Computed values

an O vacancy near the interface of HfO2/SiO2 on Si0.75Ge0.25(001) strained to Si, 0.3 Å into the Si0.75Ge0.25 from interface 1, the upper (001) face of Si0.75Ge0.25 against SiO2, total charge 0, reaction: Si-Si + H2 → Si-H + H-Si; RPBE (remark: one path at one site in one model; not checked against measurements); forward barrier height 2.43 eV; reverse activation energy 1.47 eV; energy of reaction (final minus initial state) 0.96 eV
hydroxylated α-cristobalite SiO₂(101) (single silanols, 4.9 OH/nm²), reaction O-SiH2(NEt2)* + NH3 → O-SiH(NH2)(NEt2)* + H2 (co-reactant's ligand exchange; following O-H* + SiH2(NEt2)2 → O-SiH2(NEt2)* + HNEt2; the grafted Si is bonded to one O of the surface), in-plane supercell area of 1.63 nm²; HSE06-D3(BJ)//r²SCAN+rVV10 with a ωB97M-V cluster correction (remark: not checked against measurements); initial-state adsorption energy ΔE_ads (negative if energetically favourable) -0.69 eV; overall reaction energy ΔE (isolated reactants → isolated products) -0.69 eV; energy of the adsorbed products relative to the separated reactants, prior to desorption -0.77 eV; energy required to desorb the gaseous product 0.08 eV
HfZrO4 [Pc], Ag on Hf's site, net spin 1 μB at charge 0 and 0 μB at charge -1; DD-r²SCAN (remark: such values missed their lab check); 0 K emission peak width (FWHM) for capture of a CBM electron by the 0 charge state 0.63 eV
gas-phase dissociation Pt(CO)2(py)⁻ (in loosely held pieces) → Pt(CO)(py)⁻ + CO, py: pyridine; ωB97M-V//ωB97X-D3(BJ) (remark: not checked against measurements); dissociation energy at 0 K 0.47 eV
bare zinc-blende ZnS(110), surface Zn atom (bonded to 3 S, and to O of the adsorbate; 0.3 Å below the adsorbate-free surface's top heavy atom) beside intact adsorbed EtOH, coverage 0.82 per nm²; r²SCAN ΔSCF on r²SCAN+rVV10 geometries (remark: its lab check passed, but had no case like this; its calibration, in a metal, may not carry over); EB(Zn 2p3/2) (adsorbate-free surface E_vac = 0, calibrated to one experimental line) 1027.12 eV
freestanding (201)-oriented antipolar Pbca HfO₂ thin film with a thickness of 8 cation layers, indexed with a = 10.0 Å, b = 5.2 Å, c = 5.0 Å, coverage of 6 H₂O per 74 Å² on each surface; LDA on r²SCAN+rVV10 geometries (remark: not checked against measurements; some molecules are loosely bound and turn easily; sensitive to the arrangement of H); magnitude of the vacuum-level step across the film 0.00 eV
the reaction BH3* → BH2* + H* on Mo(110) precovered with 4.5 N(CH3)2 per nm², 1.12 nm² cell; optB88-vdW//rev-vdW-DF2 (remark: the same calculation in rev-vdW-DF2 missed its lab check on clean surfaces' barriers; the layer rearranges into a higher form than its reference, and a lower one may exist); ETS − EIS, with the adsorbed reactant as initial state 0.25 eV; reverse activation energy relative to the separately adsorbed products 0.39 eV; ΔETS relative to the clean surface (gas-phase reference for both) 0.43 eV
MgO [Fm-3m], B on Mg's site next to a vacancy of Mg, charge 0, spin 1/2, about Cs symmetry, nucleus: Mg with 6 O at 2.03 to 2.14 Å, 2.14 Å from the atom with the most spin, mean of 2 alike, the higher in isotropic coupling's size of 2 such; DD-PBE0 on HSE06 geometries (remark: HSE06, which gave the structure, may spread the hole too far); ²⁵Mg quadrupolar coupling constant CQ 4.18 MHz; atomic spin population (Voronoi partitioning) -0.005 electrons
outward diffusion of N at the stepped Ru(10-15) surface, 1.0 N atoms/nm², from its most stable site up to 2.15 Å deep to that on the surface; r²SCAN+rVV10 + harmonic transition-state theory on rescaled rev-vdW-DF2 geometries and vibrations (remark: the same calculation in rev-vdW-DF2 missed its lab check; almost no barrier, so only a formal rate); log10 k (k in s⁻¹) at 200 °C 12.7; log10 k (k in s⁻¹) at 300 °C 12.8; log10 k (k in s⁻¹) at 400 °C 12.8
the reaction Hf(NH2)(Cp)* → Hf(Cp)* + NH2* on Hf/N-terminated HfN(100); RPBE//rev-vdW-DF2; ETS − EIS, with the adsorbed reactant as initial state 1.44 eV
Rh(111)/bcc Ta(110) CSL heterointerface containing Co, interfacial solute density of one atom per 0.75 nm², 6:5 surface cells in coincidence at 19.5°, tantalum layer strained by -0.4% and -2.4%; r2SCAN (remark: this method missed its lab check; an idealized interface, with no sites tried inside the Ta; the host has moments that may be an artifact; the conductor would break within itself first); Rice-Wang embrittlement energy per solute atom, signed negative for embrittlers and positive for cohesion enhancers, solute ending up on the Rh fracture surface -0.21 eV; ΔW_sep per unit area, solute staying with the Rh slab on separation -0.04 J m⁻²
monoclinic ZrO2(010) between TiN(001) electrodes with 5.5 more O per nm², added F atom (bonded to 1 Ti at 2.05 Å and 1 Zr at 2.21 Å with an angle of 154°; 2.1 Å into the monoclinic ZrO2(010) from the electrode's outer plane) at interstitial F (2.1 Å into the monoclinic ZrO2(010) from the electrode's outer plane) in a stack; LAK ΔSCF on r²SCAN geometries (remark: atoms' shifts narrowly missed their lab check; one small model of the interface; includes a wider rearrangement of the stack; the oxide's binding energies are probably too high); Fermi-level-referenced F 1s binding energy (calibrated with one measured line) 684.41 eV
O-doped wurtzite Al₀.₇₅Sc₀.₂₅N with O on 6.25% of anion sites and charge-compensating vacancies on 2.08% of cation sites, uniform switching path through layered-hexagonal, (0001) film, ε_biax = 0%, one quasirandom Al₃₅Sc₁₂N₄₅O₃ cell; r²SCAN+rVV10 (remark: this method missed its lab check; real films switch at far lower fields); Ec (intrinsic, max. path slope, forward) 28.1 MV/cm; Ec (intrinsic, max. path slope, backward) 26.7 MV/cm
gas-phase ligand exchange Ti(N(CH3)2)2Cl2 + AlCl3 → Ti(N(CH3)2)Cl3 + Al(N(CH3)2)Cl2; collision-limit rate theory on r²SCAN-D4//ωB97X-D3(BJ) (remark: not checked against measurements; no saddle was found, and the real rate may be far lower; the pair may be trapped as a complex); log10 rate constant (upper bound, cm3 molecule-1 s-1, 100 °C, high-P limit) -9.9; log10 rate constant (upper bound, cm3 molecule-1 s-1, 200 °C, high-P limit) -9.9; log10 rate constant (upper bound, cm3 molecule-1 s-1, 300 °C, high-P limit) -9.8; log10 rate constant (upper bound, cm3 molecule-1 s-1, 400 °C, high-P limit) -9.8
N diffusion along the Σ5 (001) twist grain boundary in fcc Rh; PBEsol (remark: the same calculation in r2SCAN missed its lab check); barrier to interstitial diffusion of N along [310] 1.21 eV; barrier to interstitial diffusion of N along [1̄30] 1.09 eV
aqueous-phase [Ir(C₂H₃N₃)(H₂O)₅]3+, octahedral, singlet, ligand bound by 1 ring N, protonated at ring N; ligand, in any protonation state: 1,2,4-triazole; B3LYP-D4/C-PCM with 12 explicit outer waters; average Ir–N(ring) bond length 2.008 Å; average Ir–O distance to the coordinated water molecules 2.070 Å; total number of HBs donated to the outer solvating waters 10; hydrogen-bond number NHB (donor: outer waters, acceptor: solute) 2
amorphous In-Ga-Zn oxide (In:Ga:Zn = 3:2:1), In atom (bonded to 6 O; 2.97 Å from the defect) at interstitial H (charge -1; as a hydroxyl; nearest metals Zn at 2.4 Å, Ga at 2.4 Å, Ga at 2.5 Å, Ga at 2.7 Å and In at 2.9 Å); r2SCAN (remark: such values missed their lab check, which had only other elements; a learned potential made the glass; metals trap two of the electrons, and in HSE06 such forms are almost never as stable as charge +1; includes a lasting rearrangement of the glass); ¹¹⁵In quadrupolar coupling constant C_Q 139 MHz; quadrupolar asymmetry 0.41
indium gallium oxide (amorphous, 2 In per 1 Ga), hydroxyl's H at interstitial H (charge +1); LAK on r²SCAN geometries (remark: such values missed their lab check, which had only other elements; a learned potential made the glass; some sites include a lasting rearrangement of the glass); average absolute value of C_Q(²H) across 33 sites 0.223 MHz; ²H C_Q magnitude (min. of 33 sites) 0.137 MHz; ²H C_Q magnitude (max. of 33 sites) 0.290 MHz; site-to-site variation in the absolute ²H quadrupole coupling constant C_Q (1σ, 33 sites) 0.046 MHz; ⟨abs(C_Q)⟩ of ²H over 7 sites whose O is bonded to 2 In 0.265 MHz; absolute ²H quadrupole coupling constant C_Q, averaged over the 4 sites where the attached O is coordinated by 2 In and 1 Ga 0.253 MHz
gallium zinc oxide (amorphous, 1 Ga per 2 Zn), Zn atom (bonded to 4 O; 3.92 Å from the defect) at interstitial H (charge -1; as H on metal; nearest metals Zn at 1.6 Å, Zn at 1.7 Å, Zn at 2.9 Å, Zn at 3.1 Å and Ga at 3.2 Å); HSE06 on r²SCAN geometries (remark: such values missed their lab check; a learned potential made the glass; usually not the lowest form at this charge); ⁶⁷Zn quadrupolar coupling constant C_Q 20.0 MHz
indium zinc oxide (amorphous, 1 In per 1 Zn), O atom (bonded to 3 In and 1 Zn at 2.00 to 2.64 Å), defect-free, melt-quenched sample 6; r2SCAN (remark: such values missed their lab check; a learned potential made the glass); ¹⁷O quadrupolar coupling constant C_Q 1.40 MHz; quadrupolar asymmetry 0.56
the reaction Ni(CH2CHCH2)(Cp)* → Ni(CH2CHCH)(Cp)* + H* on Si-terminated NiSi2(111) precovered with 5.2 I per nm², 1.15 nm² cell; optB88-vdW//rev-vdW-DF2 (remark: the same calculation in rev-vdW-DF2 missed its lab check on clean surfaces' barriers; the barrier may be too high, as the path starts above the reactants' lowest state; the barrier may be too low, as DFT didn't follow the whole path; it binds differently on the clean surface); ΔETS relative to the clean surface (gas-phase reference for both) 0.23 eV
otherwise clean Si0.5Ge0.5(001)-2×1, strained to the lattice of Si (−2.0%), reaction SiCl2* → SiCl* + Cl* (decomposition of an adsorbed fragment; the group's Cl moves to a surface Si atom that is two bonds from its site) bridging the two atoms of one dimer (Si and Si), 2.36 nm² cell; r²SCAN+rVV10 (remark: not checked against measurements; one random arrangement of the alloy); E_rxn 0.03 eV; energy of reaction to the product, lowest-energy site found -0.06 eV
the aqueous cleavage of the Si-H bond of Si-H at a corner of a ten-atom cage cut from silicon and capped with H, as on a (111) face (a cluster model of silicon) by OH⁻ with N(CH3)4⁺, 3 further explicit waters, etchant at 1 mol/L, its parts already together, an alternative to the lowest path found, associative path; ωB97M-V/SMD//B3LYP-D4 (remark: this method missed its lab check); overall free-energy barrier ΔG‡ (25 °C, largest climb from the reactants or any earlier minimum) 75.6 kJ/mol
cubic SiC (3C, F-43m) with 3.12% of the carbon atoms replaced by vanadium (1.5×10²¹ cm⁻³), without spin-orbit coupling, r2SCAN cell size and shape kept as before doping, periodically spaced neutral dopants, local point group 3m; HSE06 on r²SCAN geometries (remark: not checked against measurements; the conduction band edge is ill-defined); shift on doping of the fourth-lowest level into which the conduction band edge splits (majority spin) 0.708 eV; spectral weight of the fourth-lowest level into which the conduction band edge splits (majority spin) 17 %
w-AlN, Hf substituting for Al paired with O substituting for N, charge -2, atom: O with 3 Al at 1.78 to 1.99 Å, 1 Hf at 2.09 Å and 1 N at 2.31 Å, part of the defect; r2SCAN; ground-state partial charge on oxygen from Bader analysis -1.68 e
amorphous Ga2O3, O atom (bonded to 3 Ga; 2.59 Å from the defect) at an O vacancy holding one H (charge -1; as H on metal; the missing O was bonded to 3 Ga; nearest metals Ga at 1.5 Å, Ga at 1.8 Å, Ga at 2.2 Å, Ga at 3.3 Å and Ga at 3.4 Å); r2SCAN (remark: not checked against measurements; a learned potential made the glass; metals trap two of the electrons; without the cell's charged background, about 0.2 eV higher per unit of positive charge; with the core hole its sign may differ); O 1s XPS binding energy shift (initial-state approximation) referenced to the mean of all O sites in the defect-free film -0.32 eV; initial-state chemical shift of the O 1s XPS binding energy from the same atom's defect-free value -0.09 eV
a-In–Ga–Zn–O with cation ratio In:Ga:Zn = 1:1:2, Zn atom (bonded to 4 O; 3.95 Å from the defect) at interstitial H (charge +1; as a hydroxyl; nearest metals Ga at 2.4 Å, Zn at 2.5 Å, Ga at 2.7 Å, Zn at 2.8 Å and In at 2.9 Å); r2SCAN (remark: not checked against measurements; a learned potential made the glass; without the cell's charged background, about 0.2 eV higher per unit of positive charge; with the core hole its sign may differ); Zn 1s XPS binding energy shift (initial-state approximation) referenced to the mean of all Zn sites in the defect-free film -0.09 eV; initial-state chemical shift of the Zn 1s XPS binding energy from the same atom's defect-free value 0.01 eV
C2H6 adsorbed on Al-terminated NiAl(100); detailed balance with unit sticking on optB88-vdW//rev-vdW-DF2 (remark: the same calculation in rev-vdW-DF2 missed its lab check on binding energies); log10 of the rate constant for desorption in s⁻¹ at 200 °C 11.4; log10 of the rate constant for desorption in s⁻¹ at 300 °C 11.6; log10 of the rate constant for desorption in s⁻¹ at 400 °C 11.8
clean (001) surface of anatase TiO₂ with 7.0 O nm⁻² exchanged for Br at a ratio of 2 Br per O, reaction O(surface) + Br2(g) → 2 Br(surface) + 1/2 O2(g), surface area of 1.28 nm² per cell; rev-vdW-DF2//r²SCAN+rVV10 (remark: not checked against measurements; a rebuilt layer, which a real surface needn't reach; the starting surface has a lower form); mean differential reaction energy over the range from zero to this coverage 0.71 eV
Si strained to the in-plane lattice of Si₀.₇₅Ge₀.₂₅(001), Si atom (bonded to 4 Si at 2.36 to 2.37 Å; 2.9 Å from the defect's centre; 2.0 Å into the Si from the interface) at interstitial H (charge -1; 1.9 Å into the Si from the interface) in a stack; r²SCAN ΔSCF on HSE06 geometries (remark: atoms' shifts narrowly missed their lab check; one small model of the interface; the frozen core made Si's shifts 12% too large in test molecules); EB(Si 2p, with defect) − EB(Si 2p, same atom without defect) -0.29 eV
reaction Co(iPr-amd)2* → Co(iPr-amd)* + iPr-amd* on Si-terminated CoSi2(111) precovered with 0.7 iPr-amd per nm², 1.49 nm² cell, iPr-amd: N,N'-diisopropylacetamidinate; RPBE//rev-vdW-DF2 (remark: a lower path may have been missed; only an estimate, as no saddle converged; may be bound too weakly, as this method favours another spin; the reactant is unbound in this method, so this means little); ETS − EIS, with the adsorbed reactant as initial state 1.46 eV
reaction of Nb(CH₃)₃Cl₂ with CH₃OH to form Nb(CH₃O)(CH₃)₂Cl₂ and CH₄ in the gas phase; transition-state theory with Eckart tunneling on PBE0-D3(BJ)//ωB97X-D3(BJ) (remark: the same calculation in ωB97M-V missed its lab check on rates); common logarithm of the high-pressure limiting rate coefficient in cm³ molecule⁻¹ s⁻¹ at 100 °C -19.1; common logarithm of the high-pressure limiting rate coefficient in cm³ molecule⁻¹ s⁻¹ at 200 °C -18.3; common logarithm of the high-pressure limiting rate coefficient in cm³ molecule⁻¹ s⁻¹ at 300 °C -17.6; common logarithm of the high-pressure limiting rate coefficient in cm³ molecule⁻¹ s⁻¹ at 400 °C -17.2